DFT results

DFT-PBE gives rock-salt CaS in Fm-3m (at 1 GPa) an elastic constant C44 of 33.81 GPa, a Poisson's ratio (Hill average) of 0.227, a longitudinal speed of sound in a polycrystal of 6.651 km/s, a transverse speed of sound in a polycrystal of 3.955 km/s and an elastic Debye temperature of 459.2 K.

PET-OMAD-S (machine-learned potential) predicts that trigonal Hf<sub>2</sub>VN<sub>3</sub> in P-3m1, trigonal has an elastic constant C44 of 189.6 GPa, a Poisson's ratio (Hill average) of 0.284, a longitudinal speed of sound in a polycrystal of 5.995 km/s, a transverse speed of sound in a polycrystal of 3.291 km/s and an elastic Debye temperature of 500.0 K.